crystal & symmetry & system & functional & remark & result \\
\hline
CdTe & F-43m & Na on Cd's site at the Te core of the 30° Shockley partial, Burgers vector 1/6⟨112⟩, line along ⟨110⟩, glide plane (111), lowest core structure found, one defect per 18.5 Å of line & HSE06 on r2SCAN geometries & the same calculation in r2SCAN missed its lab check in Si; the core shifts or is rebuilt, so it depends on the defects' spacing; includes the potential of a charged line, which depends on the cell & dislocation binding energy for a Fermi level 0.82 eV above the valence band maximum, positive if attractive 0.68 eV; dislocation binding energy for a Fermi level 1.46 eV above the valence band maximum, positive if attractive 0.03 eV \\
hexagonal GaN & P63mc, no. 186 & Sn on Ga's site at the threading edge (a-type) dislocation, Burgers vector 1/3⟨11-20⟩, line along [0001], glide plane (1-100), core structure: 8 ring, one defect per 10.4 Å of line & HSE06 on r2SCAN geometries & the same calculation in r2SCAN missed its lab check in Si; the clean core has a lower form, which was corrected for & dislocation binding energy for a Fermi level 0.65 eV above the valence band maximum, positive if attractive 1.16 eV; dislocation binding energy for a Fermi level 2.84 eV above the valence band maximum, positive if attractive 2.87 eV \\